1. alpha-Ga4GeO8 [C2/m]: MACE-MPA-0 (machine-learned potential) energy of formation -2.0 eV/atom